First-principles data

Q: What does PET-OMAD-S (machine-learned potential) give for LaYIn₂Sc₄Te₄ [I4mm, No. 107] (remark: doubtful: the cell and its end members may not have kept one structure)?
A: The energy of mixing from YInSc2Te2 and LaInSc2Te2 in the P4mm structure is 3.216 meV/atom.